Calculated properties

| Crystal | Case | Theory | Remark | Effective electron correlation energy, U_eff, of the defect in charge state +1 [eV] |
|---|---|---|---|---|
| interstitial C near the interface of nitrided SiO2 on 4H-SiC(11-20) | 0.9 Å into the 4H-SiC from interface 2, bonded to 1 O at charge +2, bonded to 1 N + 3 Si at charge -2 | HISS | one site in one model; not converged with the cell's size; its depth differs with its charge; the same calculation in HSE06 missed its lab check | 0.69 |